Calculated properties

formula	symmetry	system	theory	remark	result
Zn8MoTa3	P3m1, trigonal	Vac_Zn^× (site 3 of 4), supercell size: 36 atoms	DFT-PBEsol	-	density of states within about 0.4 eV of the Fermi level 0.488 states/eV per atom
GaZn2LaGe	Cmme, orthorhombic	Ni_Ge, 1/6 substitution	HSEsol	-	density of states within about 0.4 eV of the Fermi level 0.228 states/eV per atom
ε-FeSi-type nickel monosilicide	-	Be_Ni, 1/16 substitution	DFT-r2SCAN	-	density of states within about 0.4 eV of the Fermi level 0.364 states/eV per atom
Ba2FeBiO6	I4/mmm	-	DFT-PBEsol	not the ground state	density of states within about 0.4 eV of the Fermi level 0.242 states/eV per atom; spin polarisation near the Fermi level -77.07 %; largest spin moment on one atom 2.411 μB
ZnCuLa4	P4/mmm, tetragonal	-	SG4	-	density of states within about 0.4 eV of the Fermi level 1.295 states/eV per atom
MoSi2-type PdTi2	-	Nb_Ti, 1/18 substitution	DFT-HSE06	-	density of states within about 0.4 eV of the Fermi level 0.507 states/eV per atom
ScTiAl6	P4/mmm	neutral Al vacancy (next to 8 Al, 2 Sc and 2 Ti), 32-atom cell	TM	-	density of states within about 0.4 eV of the Fermi level 0.381 states/eV per atom
Y2IrNi	P4/mmm	-	HSEsol	-	density of states within about 0.4 eV of the Fermi level 0.426 states/eV per atom
Zr2Ta2WC5	C2/m	-	r²SCAN-L	-	density of states within about 0.4 eV of the Fermi level 0.333 states/eV per atom
YNiGe	Pnma	-	AM05	-	density of states within about 0.4 eV of the Fermi level 0.585 states/eV per atom
ZnPtRhSc	F-43m, cubic	-	rVV10	-	density of states within about 0.4 eV of the Fermi level 0.445 states/eV per atom
NiTiHf2	P4/mmm, tetragonal	-	MS1	-	density of states within about 0.4 eV of the Fermi level 1.051 states/eV per atom